Q: What does HSE06 hybrid DFT give for PtBa3O4 in I4/mmm (-1% (001) biaxial strain)?
A: The computed smallest direct gap is 2.949 eV, the energy relative to the unstrained cell is 3.660 meV/atom and the mean in-plane stress, positive in tension is -3.302 GPa.

Q: What does DD-r2SCANH give for Tl2NaIrF6 in Fm-3m (on the lattice of K2NaIrF6)?
A: The computed smallest direct gap is 5.585 eV.

Q: What does WC give for MgSnO3 in Cmcm?
A: The computed smallest direct gap is 1.615 eV.

Task: estimate the DFT-LDA result for ordered Ge0.625Si0.375 in Pm (remark: doubtful: the gap is so narrow that the bands may be crossed or inverted).
Answer: computed smallest direct gap 0.168 eV

Task: estimate the DD-RSH-CAM result for ordered Sc0.5In0.25Al0.25N in P2/m (uniaxial [100] strain of +3.6%).
Answer: computed smallest direct gap 2.944 eV

Task: estimate the GGA-PBEsol result for Al2InNP2 in I-4m2.
Answer: computed smallest direct gap 0.302 eV

Task: estimate the HSE06 hybrid DFT result for PbSrNa2Cl6 in R3.
Answer: computed smallest direct gap 5.354 eV

Q: What does RS-DDH give for AuCa2O2Br in R-3m?
A: The computed smallest direct gap is 4.736 eV.

Q: What does B3PW91 give for SnZnCu2Se4 in I-42m?
A: The computed smallest direct gap is 0.937 eV.
Experiment gives SnZnCu2Se4 (kesterite, I-4) a band gap of 1.0 eV (approximate value).

Task: estimate the DD-r2SCANH result for TiZnF6 in Fm-3m.
Answer: computed smallest direct gap 9.860 eV

Q: What does rev-vdW-DF2 give for 2H-WS2 in P63/mmc (uniaxial [11-20] strain of +0.75%)?
A: The computed smallest direct gap is 1.762 eV.
In the lab, unstrained WS2 (P63/mmc) shows a smallest direct gap of 2.0 eV (300 K, A exciton transition energy, exciton binding not added).

Task: estimate the LAK result for Ra2NaO6Br in Fm-3m ((001) in-plane biaxial strain of -1.5%, no out-of-plane cell relaxation).
Answer: computed smallest direct gap 1.402 eV